Simulation summary

## Li1 Na5 O6 (space group P$\bar{6}$2m)
r²SCAN results
density: 2.57 g/cm³
energy above competing phases: 21 meV/atom
cohesive energy: 3.23 eV/atom

## HfCo2P2 (space group Pnma)
r²SCAN results
density: 9.38 g/cm³
cohesive energy: 5.32 eV/atom
states at Fermi level: 0.43 per eV per atom

## Li2FeO3 (space group Fddd)
r2SCAN+U results
density: 3.80 g/cm³
energy above competing phases: 5 meV/atom

## Al1 Ca2 Co1 Ni2 (space group Cmcm)
GGA-PBE results
density: 4.72 g/cm³
energy above competing phases: 119 meV/atom
cohesive energy: 3.81 eV/atom
states at Fermi level: 0.91 per eV per atom

## F6 Fe1 Li1 Pd1 (space group P$\bar{3}$1c)
r²SCAN results
density: 4.64 g/cm³
energy above competing phases: 16 meV/atom
cohesive energy: 4.07 eV/atom

## Ga3 Ge1 Ni4 (space group R3)
GGA-PBE results
density: 8.39 g/cm³
cohesive energy: 4.20 eV/atom
states at Fermi level: 0.26 per eV per atom

## Fe1 Mn2 Na1 O6 (space group Pmc2$_1$)
r²SCAN results
density: 5.09 g/cm³
cohesive energy: 4.77 eV/atom

## Tc1 Ti2 (space group I4/mmm)
r²SCAN results
density: 6.75 g/cm³
energy above competing phases: 14 meV/atom
cohesive energy: 5.60 eV/atom
states at Fermi level: 0.62 per eV per atom

## Hf2 Ni2 Os3 Ti3 (space group Pmma)
r²SCAN results
density: 12.99 g/cm³
energy above competing phases: 21 meV/atom
cohesive energy: 6.71 eV/atom
states at Fermi level: 0.33 per eV per atom

## MoTeS (space group F-43m)
r2SCAN+D4 results
density: 6.30 g/cm³
energy above competing phases: 48 meV/atom
states at Fermi level: 0.88 per eV per atom

## Fe4 K3 O16 P4 (space group P1)
r²SCAN results
density: 2.92 g/cm³
energy above competing phases: 40 meV/atom
cohesive energy: 5.13 eV/atom
states at Fermi level: 0.54 per eV per atom

## Cs1 Nb3 Te3 (space group P6$_3$/m)
r2SCAN+rVV10 results
density: 6.06 g/cm³
energy above competing phases: 62 meV/atom
cohesive energy: 4.73 eV/atom
states at Fermi level: 0.20 per eV per atom